## hexagonal LiZnSb (P63mc)
r²SCAN results
incompressibility: 51 GPa

## Tl2MoF6 (P-3m1)
r2SCAN+U results
formation energy: -2.46 eV per atom

## Bi3SbSe6 (P21/m)
r2SCAN+rVV10 results
formation energy: -0.39 eV per atom

## SmPdH3 (Cmcm)
HSE06+D3 results
remark: 4f moments left out
total magnetic moment per atom: 0.00 μB per atom

## Rb5ErO4 (Pmmn)
r2SCAN+rVV10 results
remark: 4f levels left out
computed minimum direct energy gap: 2.09 eV

## Mg2MnGa3 (Cmcm)
r²SCAN results
shear modulus of elasticity: 41 GPa
Young's modulus: 102 GPa

## Cu3RuO6 (R-3)
r²SCAN results
shear modulus of elasticity: 71 GPa
Young's modulus: 186 GPa

## Gd4Al4O11 (Pm)
r2SCAN+rVV10 results
piezoelectric charge coefficient d33 along the direction of its maximum: 1.43 pC/N
maximum longitudinal piezoelectric stress coefficient: 0.37 C/m2
highest e31,f of a substrate-clamped film: 0.55 C/m2
dh: 1.3 pC/N
max. piezoelectric shear coefficient d_shear: 3.5 pC/N

## Sr2Pt2Cd (Immm)
r2SCAN+rVV10 results
theoretical density: 9.20 g/cm3
formation energy with respect to competing phases: -7 meV atom⁻¹
crystal binding energy relative to isolated atoms: 4.27 eV per atom
electronic density of states at the Fermi level N(EF): 0.45 per eV per atom

## La2SnO2 (I4/mmm)
r²SCAN results
formation energy: -2.74 eV per atom

## orthorhombic LaInO3 (Pnma)
r²SCAN results
computed energy band gap: 3.50 eV

## Y10In3Bi3 (P-62m)
PBEsol results
theoretical density: 6.85 g/cm3
formation energy with respect to competing phases: -16 meV atom⁻¹
electronic density of states at the Fermi level N(EF): 0.72 per eV per atom